First-principles data

Crystal  Space group  Method  Remark  ρph along the a axis at 673 K [μΩ cm]  Electron-phonon resistivity at 673 K along [001] [μΩ cm]  Direction-averaged phonon-limited resistivity at 673 K [μΩ cm]
BaAg5  P6/mmm, no. 191  RPBE + Boltzmann transport  the same calculation in r2SCAN missed its lab check  72.4  23.6  42.9